First-principles data

With r²SCAN, we obtain for Si: silicon with 3 N and 1 Si added, in charge state +1, structure 75ab04 an energy referenced to the starting point of -1.29 eV.